Simulation summary

Within WC, monoclinic CaMg$_{2}$WO$_{6}$ (space group #14) (remark: doubtful: it includes the strain energy of another functional's geometry) is found to have a ΔE$_{f}$ of -2.62 eV per atom.
Within LDA, Ge2NBr (space group Pmn21) (remark: doubtful: it includes the strain energy of another functional's geometry) is found to have a ΔE$_{f}$ of -0.25 eV per atom.
Within GGA-PBE, the $\mathrm{Ga_{Al}}$ defect in tetragonal Zr$_{2}$AlAsTe$_{2}$ (space group #115) (1 out of 4) is found to have an a of 3.797 Å, a c lattice constant of 9.423 Å, an average distance from the dopant site to its 8 nearest neighbors of 2.799 Å and a change in average atomic volume of -0.135 %.
The (110) surface of HgTe (space group F-43m) (14.1 Å film) was studied in GGA-PBE, where its E$_{vac}$ − E$_{VBM}$ equals 4.92 eV. In experiments on HgTe (F-43m), the ionisation energy is 5.5 eV (photoelectric threshold).
Within r²SCAN, orthorhombic La$_{2}$Zn$_{6}$SnGe$_{2}$ (space group #38) is found to have an electronic density of states near the Fermi level (within about 0.4 eV) of 0.170 states/eV per atom and an excess enthalpy over a mechanical mixture of P-62m La$_{2}$Zn$_{6}$Ge$_{3}$ and P-62m La$_{2}$Zn$_{6}$Sn$_{3}$ of 9.284 meV per atom.
The (10-10) surface of TiCrP (space group P-62m) (22.0 Å film) was studied in PET-OMat-S (machine-learned potential), where its surface energy equals 2.36 J m⁻².
Within rev-vdW-DF2, a neutral Cu interstitial in hexagonal GeSb4Te7 (space group P-3m1) (36-atom cell) is found to have a greatest distance moved by any host atom of 0.620 Å.
Within GGA-PBE, rhombohedral Li$_{2}$TaNbO$_{6}$ (space group #148) is found to have a ΔE$_{f}$ of -2.65 eV per atom.